{"compound": "GeSi7Sn8", "space_group": "P-4", "system": "V_Sn^{0} (site 1 of 4), pure-element reservoirs, 32-atom supercell", "method": "hybrid DFT (HSE06)", "remark": "doubtful: it includes the strain energy of another functional's geometry", "defect formation enthalpy ΔH_f [eV]": 3.70}
{"compound": "Ni2RhSc4", "space_group": "R-3m", "system": "V_Sc^{0} (11-fold site), pure-element reservoirs, 28-atom supercell", "method": "WC", "remark": "doubtful: it includes the strain energy of another functional's geometry", "defect formation enthalpy ΔH_f [eV]": 1.95}
{"compound": "AlIn3N4", "space_group": "Pmn21", "system": "In_Al^{0}, pure-element reservoirs, 32-atom supercell", "method": "DFT (PBEsol)", "defect formation enthalpy ΔH_f [eV]": 2.53}
{"compound": "AlNaP2S6", "space_group": "Fdd2", "system": "V_S^{0} (site 2 of 3), pure-element reservoirs, 40-atom supercell", "method": "hybrid DFT (HSE06)", "remark": "doubtful: it includes the strain energy of another functional's geometry", "defect formation enthalpy ΔH_f [eV]": 1.50}
{"compound": "ThP2S6", "space_group": "P42/m", "system": "neutral O interstitial, 36-atom cell, from the pure elements", "method": "SOGGA", "remark": "doubtful: it includes the strain energy of another functional's geometry", "defect formation enthalpy ΔH_f [eV]": -2.49}
{"compound": "Mg4RhNi", "space_group": "P4/mmm", "system": "neutral Rh vacancy, 24-atom cell, from the pure elements", "method": "MACE-MPA-0 (machine-learned potential)", "defect formation enthalpy ΔH_f [eV]": 1.50}
{"compound": "Co2Nb8RhSb4", "space_group": "I-42m", "system": "Rh_Nb^{0}, pure-element reservoirs, 30-atom supercell", "method": "hybrid DFT (HSE06)", "remark": "doubtful: it includes the strain energy of another functional's geometry", "defect formation enthalpy ΔH_f [eV]": 0.02}
{"compound": "SiSn", "space_group": "P3m1", "system": "V_Si^{0} (site 1 of 4), 32-atom simulation cell, Sn-rich chemical potentials", "method": "hybrid DFT (HSE06)", "remark": "doubtful: it includes the strain energy of another functional's geometry", "defect formation enthalpy ΔH_f [eV]": 2.25}
{"compound": "Mo6NbTa5", "space_group": "Immm", "system": "Nb_Ta^{0} (site 1 of 3), pure-element reservoirs, 24-atom supercell", "method": "PET-OMAD-S (machine-learned potential)", "defect formation enthalpy ΔH_f [eV]": 0.12}
{"compound": "Pt9Sc2V", "space_group": "P4/mmm", "system": "Va_Pt^{0} (site 2 of 4), pure-element reservoirs, 24-atom supercell", "method": "PET-OMat-S (machine-learned potential)", "defect formation enthalpy ΔH_f [eV]": 1.79}
{"compound": "CaGa2Ni2", "space_group": "I4/mmm", "system": "V_Ni^{0}, pure-element reservoirs, 25-atom supercell", "method": "hybrid DFT (HSE06)", "remark": "doubtful: it includes the strain energy of another functional's geometry", "defect formation enthalpy ΔH_f [eV]": 0.76}
{"compound": "MgSe5Zn4", "space_group": "I-4", "system": "Se_i^{0}, pure-element reservoirs, 30-atom supercell", "method": "DFT (r2SCAN)", "defect formation enthalpy ΔH_f [eV]": 2.01}
{"compound": "AlAsIn6P6", "space_group": "R3m", "system": "Li_i^{0}, pure-element reservoirs, 42-atom supercell", "method": "DFT (r2SCAN)", "remark": "doubtful", "defect formation enthalpy ΔH_f [eV]": 0.30}
{"compound": "AuBiCa", "space_group": "R-3m", "system": "Ca_Au^{0}, pure-element reservoirs, 24-atom supercell", "method": "DFT (PBEsol)", "defect formation enthalpy ΔH_f [eV]": 0.42}
{"compound": "NpOS", "space_group": "P4/nmm", "system": "V_O^{0}, pure-element reservoirs, 24-atom supercell", "method": "BEEF-vdW", "defect formation enthalpy ΔH_f [eV]": 3.64}
{"compound": "Cd5ZnSe2Te4", "space_group": "P3m1", "system": "neutral Se vacancy (site 1 of 2), 48-atom cell, from the pure elements", "method": "DFT (r2SCAN)", "defect formation enthalpy ΔH_f [eV]": 3.05}